Q: What does PET-MAD-S 1.6 (machine-learned potential) give for FeSi in Pm-3m (-2% biaxial strain in the (111) plane)?
A: The volume is 9.8 A^3/atom.

Task: estimate the MACE-MPA-0 (machine-learned potential) result for In6Hf in #225.
Answer: volume 25.4 A^3/atom

Task: estimate the DFT-PBEsol result for AgPdSr2 in #160.
Answer: volume 33.9 A^3/atom

Q: What does rVV10 give for Si2S3Se in P1 (remark: doubtful: it relaxed to a cell whose proportions differ from the given one's by over 8%)?
A: The volume is 25.4 A^3/atom.

Task: estimate the DFT-r2SCAN result for RuW2C2N in Amm2.
Answer: volume 10.2 A^3/atom

Q: What does DFT-PBEsol give for Ru3CaB2 in #191?
A: The volume is 12.9 A^3/atom.

Q: What does r²SCAN+rVV10 give for Hg2Zn3S2Te3 in R3m (+1% biaxial strain in the (10-10) plane)?
A: The volume is 27.2 A^3/atom.

Task: estimate the DFT-PBEsol result for Sn5Si7 in #8.
Answer: volume 27.1 A^3/atom